{"compound": "Ba3SiCl2", "space_group": "Immm", "system": "(100) surface, 7.0 Å film", "method": "PET-OMAD-S+D3(BJ) (machine-learned potential)", "γ_surf [J m-2]": 0.64}
{"compound": "orthorhombic Ga₂InSb₃(110) surface", "space_group": "Cmc2₁, No. 36", "system": "8.6 Å slab", "method": "DFT-r2SCAN", "γ_surf [J m-2]": 0.43}
{"compound": "tetragonal As₂AuPdSr(100) surface", "space_group": "P4/nmm, No. 129", "system": "6.7 Å slab", "method": "vdW-DF3-opt1", "remark": "doubtful: it includes the strain energy of another functional's geometry", "γ_surf [J m-2]": 0.92}
{"compound": "rhombohedral La₂Sc(10-10) surface", "space_group": "R32, No. 155", "system": "5.3 Å slab", "method": "DFT-r2SCAN", "γ_surf [J m-2]": 0.85}
{"compound": "trigonal AgCo₃Cu₂(11-20) surface", "space_group": "P3m1, No. 156", "system": "3.8 Å slab", "method": "optB88-vdW", "remark": "doubtful: it includes the strain energy of another functional's geometry", "γ_surf [J m-2]": 2.07}
{"compound": "orthorhombic N₂OTaY(110) surface", "space_group": "Pmc2₁, No. 26", "system": "9.4 Å slab", "method": "DFT-HSE06", "γ_surf [J m-2]": 1.40}
{"compound": "trigonal Au₃In₃PdSn₃(11-20) surface", "space_group": "P3m1, No. 156", "system": "6.7 Å slab", "method": "PET-OMat-S (machine-learned potential)", "γ_surf [J m-2]": 0.54}
{"compound": "BiNbO4", "space_group": "C2/c", "system": "(010) surface, 11.2 Å film", "method": "HISS+SOC", "remark": "doubtful: it includes the strain energy of another functional's geometry", "γ_surf [J m-2]": 0.83}
{"compound": "BaIn2Ir4Sn4", "space_group": "I-42m", "system": "(001) surface, 9.6 Å film", "method": "DFT-PBEsol", "γ_surf [J m-2]": 1.37}
{"compound": "tetragonal AgAu₃Sc₂(110) surface", "space_group": "P4mm, No. 99", "system": "7.4 Å slab", "method": "DFT-PBEsol", "γ_surf [J m-2]": 1.26}
{"compound": "orthorhombic-I hafnium(IV) oxide(010) surface", "system": "5.0 Å slab", "method": "DFT-HSE06", "γ_surf [J m-2]": 1.77}
{"compound": "tetragonal K₂NbO₄Rb(100) surface", "space_group": "I-42m, No. 121", "system": "11.8 Å slab", "method": "DFT-PBEsol", "γ_surf [J m-2]": 0.35}